DFT results

The vacancy–Ca complex (V_N–Ca_Al) in wurtzite AlN (in the q = -2 charge state) was studied in r2SCAN (remark: the vacancy's electrons may be shared out unevenly), where its Bader charge of one N atom 3.7 Å from the defect center equals -2.43 e and its Bader charge of one N atom 3.8 Å from the defect center equals -2.41 e.